Calculated properties

Within optPBE-vdW, the (010) surface of MgZn2Te3 in Cc (6.6 Å film) (remark: doubtful: it includes the strain energy of another functional's geometry) is found to have a surface energy of 0.4 J/m². The (001) surface of NiCuAl in Cmcm (9.5 Å film) was studied in DFT-LDA (remark: doubtful: it includes the strain energy of another functional's geometry), where its surface energy equals 2.3 J/m². The (010) surface of Sc3BiS6 in P21/m (3.8 Å film) was studied in r²SCAN+rVV10, where its surface energy equals 0.5 J/m². The (100) surface of Nb6NiCu in I4/mmm (6.9 Å film) was studied in r²SCAN+rVV10, where its surface energy equals 2.5 J/m². The (110) surface of YScRhPt in P4mm (4.7 Å film) was studied in DFT-LDA (remark: doubtful: it includes the strain energy of another functional's geometry), where its surface energy equals 1.4 J/m². Within DFT (PBEsol), the (11-20) surface of Co3Ag in P-6m2 (5.2 Å film) is found to have a surface energy of 2.0 J/m². The (100) surface of Rb2PdP2 in Cmcm (13.0 Å film) was studied in HSE06 hybrid DFT (remark: doubtful: it includes the strain energy of another functional's geometry), where its surface energy equals 0.3 J/m². The (10-10) surface of BaPt3 in R-3m (6.6 Å film) was studied in DFT (PBEsol), where its surface energy equals 1.6 J/m².